Calculated properties

| Compound | Space group | System | Method | Remark | Result |
|---|---|---|---|---|---|
| interstitially incorporated Ru in H-containing amorphous SiBCN (8% H) | - | q = +1, mean over supercells | DFT-r2SCAN | the glass is a bond-switching model; the guest binds to a flaw of the glass in some cells; charge or spin leaves the guest in some cells | Bader charge of Ru in the initial state of the migration 0.30 e; elastic strain energy of the glass network at the start of migration -0.06 eV |
| H-decorated V_O near the interface between the (100) face of orthorhombic Hf0.5Zr0.5O2 and amorphous SiO2 | - | at a depth of 5.7 Å in amorphous SiO2 from interface 1 | HISS | one site in one model; includes a wider rearrangement of the stack; not checked against measurements | energy of the passivation reaction with H2 molecules (negative if exothermic), Fermi energy at mid-gap of o-phase Hf0.5Zr0.5O2 -0.06 eV |
| aqueous cleavage of the Si-O bond of Si(OH)3-OSO2OH (a cluster model of SiO2 in sulfuric acid) by HO2⁻ (keeping its O-O bond) | - | 1 M etchant, 3 more waters treated explicitly, associative channel, distinct from the lowest-lying path found | LC-ωPBE-D3(BJ)/SMD//B3LYP-D4 | this method missed its lab check | Gibbs energy of activation at 25 °C taken as the largest increase from the reactants or any preceding minimum 46.3 kJ/mol |
| decomposition of surface-bound Ir(CH2CHCH2)3 to surface-bound Ir(CH2CHCH2)2(CH2CHCH) and H on Ir(111) with 3.1 coadsorbed CH2CHCH2 per nm² | - | slab area 1.61 × 10⁻¹⁴ cm² per cell | optB88-vdW//rev-vdW-DF2 | the same calculation in rev-vdW-DF2 missed its lab check on clean surfaces' barriers; the barrier may be far too high, as the path may not begin at the reactant's lowest pose; any barrier to entering the layer is left out | ETS relative to the gas-phase reactant -0.27 eV |
| intermetallic Mo3Al | Pm-3n | bound C–vacancy pair, with the vacancy on the Mo site,, C neighbouring 4 Mo and 2 Al, vacancy creation included, C dissolved from diamond, Mo removed to its elemental phase | PBEsol on rescaled r2SCAN geometries | not checked against measurements | E_sol (no ZPE) 4.07 eV |
| HCl on Al/Rh-terminated RhAl(110) in the presence of preadsorbed chlorine (6.9 × 10¹⁴ atoms/cm²) | - | slab area 1.01 × 10⁻¹⁴ cm² per cell | r2SCAN+rVV10//rev-vdW-DF2 | the same calculation in rev-vdW-DF2 missed its lab check on clean surfaces; an adsorbed state may be short-lived | adsorbate binding energy (negative = attractive) -0.44 eV |
| single adatom of Sb at a step of type A (square microfacet) on Al(111) | - | - | transition-state theory on PBEsol with r2SCAN+rVV10's prefactor | the same calculation in r2SCAN+rVV10 missed its lab check on barriers | step-down hop rate per path at 25 °C 5400 s⁻¹; step-down hop rate per path at 100 °C 280000 s⁻¹; step-down hop rate per path at 250 °C 2.6e+07 s⁻¹; step-down hop rate per path at 400 °C 3.2e+08 s⁻¹ |
| gaseous SbCl3(NMe3)⁻ | - | doublet, anion of: trichloro(trimethylamine)antimony | ωB97X-D3(BJ) | - | Hirshfeld charge on Sb 0.27 e; least positive Hirshfeld partial charge among the chlorine atoms -0.45 e; most positive chlorine Hirshfeld atomic charge -0.34 e; Hirshfeld charge on the trimethylamine ligand -0.04 e; Hirshfeld atomic spin population of antimony 0.81; lowest Hirshfeld atomic spin density among the Cl atoms 0.05 |
| near-interface Si vacancy, HfO2/SiO2 on (110) Si | - | 4.4 Å inside the Si from Si/SiO2 interface 1 (top (110) face of Si), site with 4 bonds to Si | DFT-HSE06 | one site in one model; a nearby site is lower; a lower state of another sort isn't counted; this method missed its lab check | E(0/-1) − EV, with EV of Si 0.74 eV; (0/-1) charge transition level below the CBM of Si 0.39 eV; thermodynamic transition level ε(0/-1) relative to the valence band maximum of amorphous SiO2 4.29 eV; trap depth below the conduction band of amorphous SiO2, 0/-1 transition 3.19 eV; thermodynamic transition level ε(0/-1) relative to the valence band maximum of amorphous HfO2 3.60 eV; trap depth below the conduction band of amorphous HfO2, 0/-1 transition 1.95 eV |
| Pca2₁ Hf0.5Zr0.5O2 with 3.12% Zn on cation sites, compensated by vacancies on 1.56% of O sites | - | film orientation (111), biaxial strain -2%, one Zr16Hf15ZnO63 SQS, switching path: uniform, via Pbcm, oxygen through the cation planes | r2SCAN+rVV10 | - | mean displacement of the anion sublattice relative to the cation sublattice 0.673 Å; effective anion charge averaged over the switching path -2.00 e |
| 4H-carborundum | P63mc | interstitial Ir (Ir_i), 4H polytype, charge +2, spin 1/2, about Cs symmetry, nucleus: Ir with 6 C at 2.17 to 2.36 Å and 5 Si at 2.18 to 2.63 Å, part of the defect and with the most spin | DFT-HSE06 | transition-metal guests' couplings missed their lab check; this charge is never the stable one; sensitive to the k-mesh; much of the isotropic part may be the PAW potential's error; the PAW potential made test molecules' isotropic parts too large; the orbital term is left out, and may be large; the isotropic part lacks core polarization; in a test radical the isotropic part was over 25% off the all-electron value | ¹⁹³Ir isotropic hyperfine coupling constant A_iso -47.2 MHz |
| cubic yttrium sesquioxide | Ia-3 | F–Hf complex (FO–HfY), charge -1, spin 1/2, on the Y site with 6 O at a mean 2.28 Å, about C1 symmetry, nucleus: Y with 6 O at 2.23 to 2.36 Å, 3.76 Å from the atom with the most spin | DFT-HSE06 | hardly checked against measurements for such a metal; the orbital term is left out, and may be large; the isotropic part lacks core polarization | ⁸⁹Y principal hyperfine coupling constant (smallest in magnitude) -14.8 MHz; intermediate-magnitude principal value of the ⁸⁹Y hyperfine tensor -15.7 MHz; ⁸⁹Y HFC principal value (largest in magnitude) -22.7 MHz |
| bare CoSi2(111), ending in a Si-Co-Si trilayer | - | ordered monolayer of the carboxylic acid C9H18O2 (R-COOH → RCOO* + ½ H2, R = octyl), molecules packed at 5.47 per nm², 2 to a cell | BEEF-vdW on rev-vdW-DF2 geometries | not checked against measurements | substrate workfunction (WF) before SAM deposition 5.36 eV |
| InGaZnO4 | P2/m | N on O's site next to Sn on In's site, with its cations ordered, on the In site with 6 O neighbours at a mean 2.19 Å and the O site with 3 In + 1 Zn neighbours at a mean 2.12 Å, net spin 2 μB at charge +2 and 1 μB at charge +1, in a metastable form at charge +1 | HISS | one charge is never the lowest (negative U); the pair isn't bound at some charges; such barriers missed their lab check, and real ones can be far lower | Marcus barrier height for electron trapping at the defect with charge +2 0.75 eV; classical activation energy for hole capture at charge +1, from the CC diagram 0.00 eV; Marcus-theory energy barrier to hole capture, initial charge +1 0.01 eV |
| galena (PbS) | Fm-3m | interstitial As, with the pure elements as reservoirs | r2SCAN+rVV10 with HSE06 band edges | a lower state may be missing; not checked against measurements | formation energy ΔEf with the Fermi level at the center of the bandgap 2.79 eV; energetically most favorable charge state, Fermi level halfway between VBM and CBM 1 e |
| wurtzite aluminium nitride | P63mc | Si–Ti complex (SiAl–TiAl), charge 0, spin 1, about C1 symmetry, nucleus: Al with 4 N at 1.83 to 1.91 Å, 3.14 Å from the atom with the most spin | r2SCAN on HSE06 geometries | - | quadrupole coupling constant CQ(²⁷Al) -3.87 MHz; Voronoi spin population of the atom 0.006 electrons |
| α-quartz SiO2 | P3221 | Zr on Si's site next to a vacancy of Si, net spin 0 μB at charge 0 and 1 μB at charge -1 | DD-r2SCAN | a lower electronic state was found; the carrier changes its orbital on the way; one vibration describes it poorly; such barriers missed their lab check, and real ones can be far lower | classical activation energy for hole capture at charge -1, from the CC diagram 0.12 eV; Marcus-theory energy barrier to hole capture, initial charge -1 0.03 eV |
| H2O adsorbed on Mo(321) precovered with 2.7 CH2CHCH2 per nm² | - | 1.11 nm² cell | rev-vdW-DF2 | the layer rearranges into a higher form than its reference, and a lower one may exist | net Bader charge of the adsorbate -0.09 e; ΔΦ_ads 0.01 eV; harmonic ν_max of the adsorbate 3516 cm-1 |
| Fe6 cluster adsorbed on clean TaC(100) | - | lowest-energy structure found, unreacted with the surface | r2SCAN+rVV10 | this method missed its lab check; a larger cell may hold a lower, longer shape | per-atom dissociation energy of the supported cluster into isolated adatoms 0.74 eV; detachment energy of one atom to an isolated adatom 0.80 eV; formation energy per metal atom (reference: bulk metal) 0.95 eV; binding energy per atom relative to free atoms (positive = bound) 3.93 eV; ΔE of fission into supported clusters of size 4 and 2 0.87 eV; ΔE of fission into supported clusters of size 3 and 3 1.53 eV |
| elemental ruthenium | P63/mmc | tungsten atoms randomly occupying ruthenium lattice sites, c = 12.0/100 per lattice site | LDA on PBEsol geometries | - | DOS at EF 0.77 states/(eV atom) |
| oxygen vacancy close to the interface between amorphous SiO2 and (-201) β-Ga2O3 | - | β-Ga2O3 side of interface 1, 2.9 Å deep, site bound to 4 Ga atoms | TASK | one site in one model; not converged with the cell's size; the same calculation in HSE06 missed its lab check | U_eff (q = +1) -1.01 eV; U_eff (q = -1) -1.15 eV |
| 180°-rotated stack of CdI2-type monolayer ZnBr2 on monolayer SnSe2 with AbC AcB registry | - | bottom-up stacking notation, uppercase anions, strained into a commensurate 1×1 cell | optB86b-vdW | not checked against measurements | electrostatic potential offset between vacuum plateaus (top minus bottom) 126.9 mV; interlayer C-mode frequency (rigid-layer approximation) 14.3 cm-1; LB mode frequency (rigid-layer approximation) 27.7 cm-1 |
| bare rutile TiO2(110) | - | ordered monolayer of the amine C12H27N (R-NH2 → RNH2*, R = dodecyl), 3.49 molecules per nm², 2 per cell | rev-vdW-DF2 | not checked against measurements; sensitive to the slab's thickness | average reaction energy per adsorbate (uncoated surface and gas as reference, negative = favourable) -2.09 eV; monolayer formation energy per unit area from the uncoated surface and the gas (negative if favourable) -7.3 eV/nm² |
| Nb5 cluster adsorbed on clean RuAl(110) | - | before reaction with the surface | DFT-PBEsol | the same calculation in r2SCAN+rVV10 missed its lab check | E(heaped or upright) − E(flat-lying) 1.14 eV |
| hydroxylated monoclinic HfO2(-111), with 2.3 terminal OH, 2.3 bridging OH and 2.3 H2O per nm² | - | Cl atom (in Cl3Si; bonded to Si, and to Hf of the surface; one of 2 alike) of reacted SiCl4 (split into Cl3Si (on Hf and O) and Cl (with no bond to the surface)), coverage 0.76 per nm² | r2SCAN ΔSCF on r2SCAN+rVV10 geometries | not checked against measurements; other products may be lower | Cl 2p3/2 XPS chemical shift referenced to the Cl atom bonded to Si in the free SiCl4 molecule -2.60 eV; Cl 2p3/2 BE shift, initial-state part (reference: Cl bonded to Si in gas-phase SiCl4) -1.04 eV; Cl 2p3/2 BE shift due to final-state effects, referenced to Cl bound to Si in SiCl4 vapor -1.56 eV |
| amorphous In-Ga-Zn oxide (In:Ga:Zn = 2:1:1) | - | Ga atom (with a share of the trapped electrons; neighbours O at 1.99, 2.05, 2.06 and 2.18 Å; nearest metal Ga at 2.64 Å; 1.58 Å from the defect) at an O vacancy with one H 2.1 Å away (charge -1; as H on metal; the missing O was bonded to 2 Ga and 1 Zn; the metals nearest to the vacant site are Ga at 1.6 Å, Zn at 1.9 Å, Ga at 1.9 Å, Ga at 2.7 Å and Zn at 3.4 Å) | DFT-r2SCAN | not checked against measurements; a learned potential made the glass; it may ionize in a larger cell; metals trap two of the electrons, and in HSE06 such forms are almost never as stable as charge +1; without the cell's charged background, about 0.2 eV higher per unit of positive charge; with the core hole its sign may differ | Ga 1s binding energy shift without final-state effects, relative to the Ga average in the defect-free film 0.36 eV; Ga 1s binding energy shift without final-state effects, relative to the same atom in the absence of the defect 0.10 eV |
| non-crystalline Si3N4 with surface concentrations [NH2] = 4.3 nm⁻² and [NH] = 4.3 nm⁻² | - | etch step (*N)2(*NH)Si(OH) + H2O(g) → (*N)2Si(OH)2···*NH2 (H2O adding across the Si-N back bond (to *NH), with a neighbouring group of the surface as the proton's relay), Si with O at 1.64 Å and N at 1.71, 1.79 and 1.86 Å in the initial state, 1.16 nm² per cell | r2SCAN+rVV10 | its edge-sharing tetrahedra may be unusually reactive; one patch of a glass that a learned potential made; one site of one small amorphous model; other bonds change too; the surface is metastable, as it has a lower form | ZPE(product) − ZPE(separated reactants) 0.12 eV |
| aqueous-phase oxidation of Al(OH)2(H2O)-PH2 (a model cluster for AlP) with H2O2 at the Al-P bond | - | 3 more waters included explicitly, 1 mol dm⁻³ etchant, oxidation proceeds stepwise | r2SCAN-D4/SMD//B3LYP-D4 | this method missed its lab check; the change with temperature is unreliable; B3LYP-D4 and ωB97M-V disagree, so the saddle may be misplaced; the metal has fewer neighbors than in many solids, so may react far more easily than its film; the metal may hold too few waters; ωB97M-V's barriers on metals are below measured ones | log10 of the reaction rate per bond in 1/s from the Eyring equation at 80 °C with 1 M etchant 7.7 |
| reaction Ni(acac)2* → Ni(acac)* + acac* on Al-terminated NiAl(100) | - | acac: acetylacetonate | optB88-vdW//rev-vdW-DF2 | the same calculation in rev-vdW-DF2 missed its lab check | forward activation barrier from the adsorbed reactant 0.34 eV; ETS relative to the gas-phase reactant -6.54 eV |
| a CuInP2S6-type monolayer of AgScP2S6 | - | relaxed from a polar start, dipole pointing up | DFT-PBEsol | not checked against measurements; it has no polar well | lattice constant a 6.103 Å; height difference h between the uppermost and lowermost atomic planes 3.34 Å; out-of-plane electrostatic potential difference Δφ, vacuum above minus below 0.000 V |
| AlP (F-43m) with Zn on 6.25% of the Al sites (1.5×10²¹ cm⁻³) | - | periodic array of neutral dopants, at the undoped r2SCAN lattice, no spin-orbit coupling | TASK on r2SCAN geometries | the same calculation in HSE06 missed its lab check | theoretical dopant-induced band-gap change ΔEg between host-derived band edges -0.066 eV |
| non-crystalline In-Zn oxide of metal composition In:Zn = 1:2 | - | nearest metal to an H on metal at an O vacancy holding one H (charge -1; with two electrons trapped on metals) | LAK on r2SCAN geometries | such values missed their lab check; a learned potential made the glass; most sites may ionize in a larger cell; some sites include a lasting rearrangement of the glass; most sites are probably less stable than at charge +1 | site-averaged magnitude of the ⁶⁷Zn NMR quadrupolar coupling C_Q (23 such Zn sites) 16.8 MHz; smallest magnitude of C_Q = e²qQ/h for ⁶⁷Zn among 23 sites where the species is Zn 8.9 MHz; greatest magnitude of C_Q = e²qQ/h for ⁶⁷Zn among 23 sites where the species is Zn 24.5 MHz; variability (1 SD) in the magnitude of the ⁶⁷Zn QCC (C_Q) across 23 Zn-occupied sites 4.2 MHz; mean abs(C_Q) of ⁶⁷Zn over 17 sites coordinated by 3 O and 1 H 17.7 MHz; mean abs(C_Q) of ⁶⁷Zn over 6 sites coordinated by 4 O and 1 H 14.1 MHz |